Task: estimate the PBEsol ΔSCF on r2SCAN+rVV10 geometries result for a C atom (bonded to 2 C and N) of intact adsorbed aniline on MgO(100) (clean surface) (0.71 nm⁻² coverage).
Answer: C 1s core ionization energy (relative to the vacuum level of the surface with no adsorbate, calibrated using one experimental peak) 291.02 eV

Task: estimate the rev-vdW-DF2 result for a single Ru adatom on bare wurtzite ZnO(10-10) (unreacted adsorbed state) (remark: the same calculation in r2SCAN+rVV10 missed its lab check; rests on an intact structure that is metastable against reacting with the surface).
Answer: energy required to remove the adatom from the surface to vacuum as a free atom 2.37 eV

Task: estimate the LAK on r2SCAN geometries result for an O atom (bonded to 2 In and 1 Ga; 3.11 Å from the defect) at an O vacancy holding one H (charge +1; as H on metal; the missing O was bonded to 2 In, 1 Ga and 1 Zn; nearest metals Ga at 1.8 Å, In at 2.2 Å, In at 2.3 Å, Zn at 2.4 Å and In at 3.6 Å) in amorphous InGaZnO4 (cooled at 270 K/ps) (remark: such values missed their lab check; a learned potential made the glass).
Answer: oxygen-17 quadrupolar coupling C_Q 3.88 MHz

Q: What does HSE06 on r2SCAN geometries give for an O atom (bonded to 3 Ga; 3.22 Å from the defect) at an O vacancy holding one H (charge -1; as H on metal; the missing O was bonded to 3 Ga; nearest metals Ga at 1.6 Å, Ga at 1.6 Å, Ga at 2.1 Å, Ga at 3.3 Å and Ga at 3.4 Å) in amorphous Ga2O3 (remark: such values missed their lab check; a learned potential made the glass; metals trap two of the electrons, and in HSE06 such forms are almost never as stable as charge +1)?
A: The oxygen-17 quadrupolar coupling C_Q is 5.52 MHz.

Task: estimate the HSE06 ΔSCF on r2SCAN+rVV10 geometries result for a surface N atom (bonded to Si, and to W of the adsorbate; accepting an H bond from N; 0.1 Å below the adsorbate-free surface's top heavy atom) beside the adsorbed product of the step N-H* + WF6 → N-WF5* + HF on β-Si3N4(0001) with 6.0 NH2 and 6.0 NH per nm² (coverage 0.67 per nm²) (remark: its lab check passed, but had no case like this; the product may have lower forms).
Answer: N 1s core ionization energy (relative to the vacuum level of the surface with no adsorbate, calibrated using one experimental peak) 400.54 eV and ΔEB(N 1s) relative to the substrate line 0.11 eV

Task: estimate the scalar-relativistic CCSD(T) result for an isolated pair of neutral C and Fe atoms (lowest electronic state found, relative to the separate atoms) (remark: not checked against measurements).
Answer: E_int at R = 1.4 Å -2.696 eV

Task: estimate the rev-vdW-DF2 result for an adlayer of Al(CH3) on Al-terminated θ-CuAl2(001) (1.46 nm² cell) (remark: the surface itself rearranges).
Answer: electron work function at a surface coverage of 8.9 nm⁻² 4.37 eV and mean net charge per adsorbate from Bader analysis, coverage 8.9 per nm² 0.02 e

Q: What does HISS give for missing O atom with H added, near the boundary of amorphous SiO2 on amorphous InGaZnO4 (within non-crystalline InGaZnO4, 6.4 Å from interface no. 1) (remark: one site in one model; a nearby site is lower; a lower state of another sort isn't counted; a lower structure may be missing; the passivant doesn't stay bonded at the defect; includes a wider rearrangement of the stack; an unsure charge correction; not checked against measurements)?
A: The reaction energy of passivation with H2 as the atomic reservoir, EF at midgap of amorphous InGaZnO4 (negative if exothermic) is -2.91 eV.

Q: What does HSE06 on r2SCAN geometries give for an In atom (bonded to 6 O; 2.58 Å from the defect) at an O vacancy holding two H (charge +2; as one H on metal and a hydroxyl; the missing O was bonded to 3 In and 1 Zn; nearest metals In at 2.0 Å, In at 2.5 Å, In at 2.6 Å, Zn at 2.6 Å and In at 3.6 Å) in amorphous 5:1:3 indium-gallium-zinc oxide (remark: such values missed their lab check, which had only other elements; a learned potential made the glass)?
A: The ¹¹⁵In NMR quadrupolar coupling parameter C_Q is -142 MHz.

Task: estimate the PBE0-D3(BJ) result for the gas-phase reaction AuCl(SMe2) → AuCl + Me2S (remark: this method missed its lab check).
Answer: bond dissociation enthalpy, ΔH_298 216.5 kJ/mol and entropy of reaction, ΔS_rxn (T = 298 K, P = 1 bar) 150 J/(mol K)

Q: What does DD-PBE0 on HSE06 geometries give for a substitutional magnesium impurity in diamond cubic elemental silicon (charge 0, spin 1, about C3v symmetry, nucleus: Si with 4 Si at 2.34 to 2.36 Å, 3.69 Å from the atom with the most spin, mean of 3 alike) (remark: the isotropic part lacks core polarization)?
A: The isotropic HFCC of ²⁹Si is -5.48 MHz and the silicon-29 dipolar hyperfine coupling constant (A∥ − A_iso)/2 is -1.88 MHz.

Task: estimate the harmonic transition-state theory on optB88-vdW//rev-vdW-DF2 result for the reaction CH3NC(CH3)NC* → CH3CNCH3* + CN* on Al/Rh-terminated RhAl(110) (remark: the same calculation in rev-vdW-DF2 missed its lab check on barriers).
Answer: log10(k1/s⁻¹), forward step, T = 200 °C 3.9, log10(k1/s⁻¹), forward step, T = 300 °C 5.3 and log10(k1/s⁻¹), forward step, T = 400 °C 6.3

Q: What does HSE06 on r2SCAN+rVV10 geometries give for tetragonal (P42/nmc) ZrO2 with Al on 3.12% of the cation sites and Ta on 3.12% of the cation sites (stress-free, one quasi-random Zr30AlTaO64 cell) (remark: not checked against measurements)?
A: The highest occupied electronic level measured from that of the polar Pca2_1 structure, with energies lined up at the anions is -0.18 eV and the CBM position referenced to the CBM of the polar Pca21 phase, using anion alignment is 0.12 eV.

Q: What does DFT-r2SCAN give for the (111) intrinsic stacking fault in aluminium arsenide (AlAs) (F-43m, cubic) (short-period supercell)?
A: The excess volume per unit fault area, ΔV/A is 0.023 Å.

Task: estimate the r2SCAN+rVV10 result for tetragonal (P42/nmc) ZrO2 with uncompensated vacancies on 1.56% of the O sites (clamped to the polar phase's (111) plane at 0% biaxial strain, in its own lowest orientation, Zr32O63 cell) (remark: this method missed its lab check).
Answer: direction-averaged clamped-strain static permittivity 48.9, static permittivity normal to the film at fixed strain, with its fourfold axis at about 55° to the film's normal 49.9, smallest principal value of εr^S (static) 18.3, intermediate principal component of the static permittivity tensor (clamped) 61.3 and maximum principal static dielectric constant, strain-clamped 67.0

Task: estimate the DFT-PBEsol result for wurtzite-type AlN with indium substituted on 8.33% of the cation sites ((0001) film, -2% biaxial strain, one Al44In4N48 SQS, single-domain) (remark: not checked against measurements).
Answer: elastic constant C11 391 GPa, elastic constant C12 160 GPa, elastic constant C13 110 GPa, elastic constant C33 399 GPa and elastic constant C44 95 GPa